First-principles data

r2SCAN predicts that rhombohedral Al1 C1 O1 Sc1 (R-3m) has a mean longitudinal polar phonon of 77 meV. r2SCAN+U predicts that orthorhombic Ca1 Cr1 O3 (Pnma) has a vibrational free energy (50 K) of 67 meV/atom, a vibrational free energy (100 K) of 67 meV/atom, a vibrational free energy (200 K) of 60 meV/atom, a vibrational free energy (298 K) of 45 meV/atom, a vibrational free energy (600 K) of -34 meV/atom and a vibrational free energy (1000 K) of -195 meV/atom. r2SCAN + SOC predicts that electrons in BaY2Si2O7F2 (P-1) has a Seebeck coefficient at 300 K (doping 1e+18 per cm³) of -492 μV/K, a Seebeck coefficient at 300 K (doping 1e+19 per cm³) of -298 μV/K, a Seebeck coefficient at 300 K (doping 1e+20 per cm³) of -134 μV/K and a Seebeck coefficient at 300 K (doping 1e+21 per cm³) of -47 μV/K. r2SCAN predicts that trigonal F6 Ir1 Ru1 (P312) has a mean on site force constant (Ru) of 499 N/m, a mean on site force constant (Ir) of 596 N/m and a mean on site force constant (F) of 167 N/m.